{"formula": "RaSrBr4", "sg": "R-3m", "case": "Y substituting for Sr, 1 in 4", "xc": "r2SCAN", "substitution energy [eV]": 2.76}
{"formula": "Sb6Se4S2Te3", "sg": "#2", "xc": "rev-vdW-DF2", "hole mass (harmonic mean over directions) [m_e]": 0.212}
{"formula": "La2Au4Ga3Sb", "sg": "#115", "case": "neutral v_La center, pure-element reservoirs, 30-atom supercell", "xc": "SevenNet-l3i5 (machine-learned potential)", "remark": "doubtful: it relaxed to a cell whose proportions differ from the given one's by over 8%", "formation energy [eV]": 3.09}
{"formula": "CaTl2I4", "sg": "#12", "case": "(100) surface, 6.5 Å thin film", "xc": "TM", "electron affinity [eV]": 3.07}
{"formula": "TiAuAl", "sg": "#107", "case": "(110) surface, 8.3 Å thin film", "xc": "AM05", "density of states within about 0.2 eV of the Fermi level [states/eV per atom]": 0.939}
{"formula": "BaVO2H", "sg": "#123", "xc": "PBEsol", "density of states within about 0.4 eV of the Fermi level [states/eV per atom]": 0.439, "spin polarisation near the Fermi level [%]": 49.70, "largest spin moment on one atom [μB]": 1.406}
{"formula": "V2MnSn5Si", "sg": "#5", "xc": "PET-OMat-S (machine-learned potential)", "remark": "doubtful: it relaxed to a cell whose proportions differ from the given one's by over 8%", "volume [Å³/atom]": 19.7}
{"formula": "RhPt2Ni5", "sg": "I4/mmm", "xc": "MACE-MPA-0 (machine-learned potential)", "shear modulus (Hill average) [GPa]": 96.34, "Young's modulus (Hill average) [GPa]": 252.2, "elastic constant C11 [GPa]": 366.3, "elastic constant C12 [GPa]": 124.5, "elastic constant C13 [GPa]": 177.6, "elastic constant C33 [GPa]": 290.6}
{"formula": "TaTe4", "sg": "#15", "case": "Al_Ta center, 1/6 substitution", "xc": "r2SCAN", "remark": "doubtful", "substitution energy [eV]": 1.31}
{"formula": "L10 MnAl", "case": "Bi_Mn center, 1/16 substitution", "xc": "r2SCAN", "lattice constant a [Å]": 2.738, "lattice constant c [Å]": 3.784, "mean distance from the doped site to its 12 nearest neighbours [Å]": 2.840, "change in volume per atom [%]": 5.829}
{"formula": "SrAl2S4", "sg": "#97", "xc": "PET-OMat-S (machine-learned potential)", "shear modulus (Hill average) [GPa]": 21.44, "Young's modulus (Hill average) [GPa]": 53.73, "elastic constant C11 [GPa]": 53.48, "elastic constant C12 [GPa]": 23.99, "elastic constant C13 [GPa]": 16.96, "elastic constant C33 [GPa]": 116.1}
{"formula": "Mg3Ir2RhGa3", "sg": "#189", "case": "(10-10) surface, 6.3 Å thin film", "xc": "LDA", "remark": "doubtful: it includes the strain energy of another functional's geometry", "surface energy [J/m2]": 1.94}
{"formula": "BaPd5Au7", "sg": "#5", "case": "neutral v_Au center (next to 8 Au, 1 Ba and 5 Pd), supercell size: 26 atoms", "xc": "vdW-DF2", "density of states within about 0.4 eV of the Fermi level [states/eV per atom]": 0.513}
{"formula": "Y3As2Bi", "sg": "#164", "case": "(10-10) surface, 14.3 Å thin film", "xc": "PBEsol", "density of states within about 0.2 eV of the Fermi level [states/eV per atom]": 0.343}
{"formula": "SrCa4Au2", "sg": "#11", "case": "(001) surface, 8.1 Å thin film", "xc": "HSE06", "density of states within about 0.2 eV of the Fermi level [states/eV per atom]": 0.522}
{"formula": "V2Ni10AsP", "sg": "I4/mmm", "xc": "PBEsol", "calculated band gap [eV]": 0.00}
{"formula": "Li3AlGa2O6", "sg": "#12", "xc": "SevenNet-0 (machine-learned potential)", "transverse speed of sound in a polycrystal [km/s]": 3.883, "elastic Debye temperature [K]": 621.3}
{"formula": "CsLi3Ta4S12", "sg": "#204", "xc": "HSE06", "calculated band gap [eV]": 0.65}
{"formula": "WV2IrO8", "sg": "#44", "xc": "PBEsol+DMFT", "calculated band gap [eV]": 0.00}
{"formula": "BaCu4P2", "sg": "C2/m", "case": "As substituting for P, 1 in 10", "xc": "r2SCAN", "lattice constant a [Å]": 3.968, "lattice constant b [Å]": 15.23, "lattice constant c [Å]": 4.034, "mean distance from the doped site to its 4 nearest neighbours [Å]": 2.390, "change in volume per atom [%]": 0.673}
{"formula": "Sn2GeC", "sg": "#12", "xc": "r2SCAN", "mean distance from Ge to its 4 nearest neighbours [Å]": 2.434, "mean distance from C to its 4 nearest neighbours [Å]": 2.198}
{"formula": "Ca3Y", "sg": "#129", "xc": "HSE06", "density of states within about 0.4 eV of the Fermi level [states/eV per atom]": 0.955}
{"formula": "LaIr2GaGe", "sg": "P4/nmm", "xc": "PET-OMat-S (machine-learned potential)", "volume [Å³/atom]": 19.1}
{"formula": "IrIn3", "sg": "#62", "case": "(110) surface, 5.5 Å thin film", "xc": "PET-OMAD-S (machine-learned potential)", "surface energy [J/m2]": 0.90}